Calculated properties

r²SCAN+SOC run on CaZr2Pd9 (P4/mmm), neutral Pd vacancy (site 3 of 4), 24-atom cell, from the pure elements (remark: doubtful: it includes the strain energy of another functional's geometry) finished: ΔE_f = 2.10 eV
r2SCAN meta-GGA run on orthorhombic Ta2Ru (Cmcm), neutral Ru(Ta) defect (next to 6 Ru and 8 Ta), 36-atom cell, Ru-rich finished: ΔE_f = 0.21 eV
GGA-PBEsol run on tetragonal SrCuGaSi2 (I-4m2), neutral V(Ga) defect, 25-atom cell, from the pure elements finished: ΔE_f = 0.63 eV
DFT-LDA run on triclinic SnZnO2 (P-1), neutral V(Zn) defect (site 1 of 2), 32-atom cell, from the pure elements (remark: doubtful: it includes the strain energy of another functional's geometry) finished: ΔE_f = 2.47 eV
DFT-LDA run on tetragonal Ca3Pd4Al4 (I-42m), neutral V(Ca) defect, 33-atom cell, from the pure elements (remark: doubtful: it includes the strain energy of another functional's geometry) finished: ΔE_f = 3.07 eV
GGA-PBEsol run on Mn3FeSi4 (R3), neutral Si vacancy (next to 1 Fe, 6 Mn and 6 Si), 32-atom cell, from the pure elements finished: ΔE_f = 3.38 eV
HSE06 hybrid DFT run on CoPt4Ni3 (C2/m), neutral Ni vacancy (next to 2 Co, 4 Ni and 6 Pt), 24-atom cell, from the pure elements (remark: doubtful: it includes the strain energy of another functional's geometry) finished: ΔE_f = 1.77 eV
mBEEF run on rhombohedral Ta3NbMoS10 (R3m), neutral V(S) defect (site 6 of 10), 45-atom cell, from the pure elements (remark: doubtful: it includes the strain energy of another functional's geometry) finished: ΔE_f = 2.11 eV
HSE06 hybrid DFT run on CaLaAgSe3 (Cmcm), neutral Se-on-Ag antisite, 36-atom cell, from the pure elements (remark: doubtful: it includes the strain energy of another functional's geometry) finished: ΔE_f = 1.93 eV
r²SCAN+SOC run on tetragonal Sr2Pt3AgAl4 (P-4m2), neutral V(Al) defect (site 2 of 3), 30-atom cell, from the pure elements (remark: doubtful: it includes the strain energy of another functional's geometry) finished: ΔE_f = 2.12 eV
MACE-MPA-0 (machine-learned potential) run on monoclinic NaTlCdTe2 (C2/m), neutral V(Tl) defect, 30-atom cell, from the pure elements finished: ΔE_f = 0.83 eV
DFT-LDA run on alpha-cristobalite germanium dioxide (P41212), neutral H(i) defect, 24-atom cell, Ge-rich (remark: doubtful: it includes the strain energy of another functional's geometry) finished: ΔE_f = 0.90 eV
GGA-PBEsol run on Ti3Nb3Al10 (Cmmm), neutral Ti vacancy (next to 8 Al and 4 Ti), 32-atom cell, from the pure elements finished: ΔE_f = 1.81 eV
r²SCAN+SOC run on tetragonal HfPd2Au (P4/mmm), neutral Pd(Hf) defect, 32-atom cell, from the pure elements (remark: doubtful: it includes the strain energy of another functional's geometry) finished: ΔE_f = 1.69 eV
GGA-PBEsol run on Zr5RhZn4 (P4/mmm), neutral B interstitial, 40-atom cell, from the pure elements finished: ΔE_f = 0.00 eV
r2SCAN meta-GGA run on Ta2W2Ru (I4/mmm), neutral W vacancy, 25-atom cell, from the pure elements finished: ΔE_f = 3.34 eV